Computed values

- Bi2SnIn8 (Immm, No. 71): r2SCAN absorption cross section per unit volume of a small sphere in water from 400 to 700 nm 6.7 μm²/μm³, absorption cross section per unit volume of a small sphere in water from 700 to 1350 nm 1.7 μm²/μm³
- In2Pd3Sr (P6_3/mmc, No. 194): r2SCAN absorption cross section per unit volume of a small sphere in water from 400 to 700 nm 33 μm²/μm³, absorption cross section per unit volume of a small sphere in water from 700 to 1350 nm 5.1 μm²/μm³
- NiPuAs (P6_3/mmc, No. 194): r2SCAN absorption cross section per unit volume of a small sphere in water from 400 to 700 nm 15 μm²/μm³, absorption cross section per unit volume of a small sphere in water from 700 to 1350 nm 4.4 μm²/μm³
- Al5Zn (Cm, No. 8): r2SCAN absorption cross section per unit volume of a small sphere in water from 400 to 700 nm 1.8 μm²/μm³, absorption cross section per unit volume of a small sphere in water from 700 to 1350 nm 0.56 μm²/μm³
- Ca2IrPtAl4 (Amm2): r2SCAN absorption cross section per unit volume of a small sphere in water from 400 to 700 nm 25 μm²/μm³, absorption cross section per unit volume of a small sphere in water from 700 to 1350 nm 5.9 μm²/μm³
- PdRhB (C2/m, No. 12): r2SCAN absorption cross section per unit volume of a small sphere in water from 400 to 700 nm 19 μm²/μm³, absorption cross section per unit volume of a small sphere in water from 700 to 1350 nm 4.5 μm²/μm³
- Zn2AuMg5 (I4/mcm, No. 140): r2SCAN absorption cross section per unit volume of a small sphere in water from 400 to 700 nm 8.3 μm²/μm³, absorption cross section per unit volume of a small sphere in water from 700 to 1350 nm 1.4 μm²/μm³
- Ba2GaGeAs (P21/m): r2SCAN+rVV10 absorption cross section per unit volume of a small sphere in water from 400 to 700 nm 14 μm²/μm³, absorption cross section per unit volume of a small sphere in water from 700 to 1350 nm 4.9 μm²/μm³